Calculated properties

Within DFT-r2SCAN, rhombohedral V₅Al₂C₃(011̄5) surface in #166 is found to have a specific surface energy of 2.39 J/m².

Within DFT-r2SCAN, the (0001) surface of TmCu3I3Cl3 in P-31m is found to have a specific surface energy of 0.02 J/m².

The (101) surface of TlVMoO6 in P-1 was studied in DFT-PBEsol, where its specific surface energy equals 0.19 J/m².

Within DFT-r2SCAN, orthorhombic Fe₃Pd₅(221) surface in #65 is found to have a specific surface energy of 1.63 J/m².

The (100) surface of Tl2WO4 in P-1 was studied in r²SCAN+rVV10, where its specific surface energy equals 0.27 J/m².

Within DFT-r2SCAN, tetragonal SrRuGe₃(101) surface in #107 is found to have a specific surface energy of 0.99 J/m².

Within DFT-r2SCAN, cubic Nb₆CuTe(110) surface in #200 is found to have a specific surface energy of 1.86 J/m².

Within DFT-r2SCAN, orthorhombic Ba₂Ca₃B₂C₃N₄(110) surface in #69 is found to have a specific surface energy of 0.98 J/m².